{"compound": "rutile titania", "system": "substitutional tantalum impurity at the titanium site (TaTi), charge 0, spin 1/2, about C2v symmetry, nucleus: Ti with 6 O at 1.93 to 2.00 Å, 3.56 Å from the atom with the most spin, mean of 2 alike", "method": "DD-PBE0 on HSE06 geometries", "remark": "hardly checked against measurements for such a metal; the defect's images may have set the spin's place; much of the isotropic part may be the PAW potential's error; the orbital term is left out, and may be large", "A_iso(⁴⁷Ti) [MHz]": -2.17}